DFT results

Within DFT-HSE06, MnAl in Pm-3m (+1% biaxial strain in the (111) plane) is found to have a computed band gap Eg of 0.00 eV. HfO2 in Pmn21 (sheared by +2.25% between the [100] and [010] axes) was studied in GW (G0W0 from LDA), where its computed band gap Eg equals 5.60 eV. When unstrained HfO2 (monoclinic, P21/c) is measured, the band gap is 5.7 eV. Pb2Cd2S3Se in R-3m was studied in HISS+SOC, where its computed band gap Eg equals 1.12 eV. Pb2TiS3Se3 in P3m1 was studied in DFT (LDA), where its computed band gap Eg equals 0.00 eV. PdO2 in P-3m1 (in the unit cell of NiO2) was studied in HSE06+D3(BJ), where its computed band gap Eg equals 2.64 eV. Within DFT-HSE06, CrAl4 in Im-3m is found to have a computed band gap Eg of 0.26 eV. Within DFT-PBEsol, KVOBr3Cl in P1 (+1.5% biaxial strain in the (001) plane, other dimensions held) is found to have a computed band gap Eg of 0.77 eV. AuNCO in Cmcm was studied in PBE0, where its computed band gap Eg equals 2.60 eV.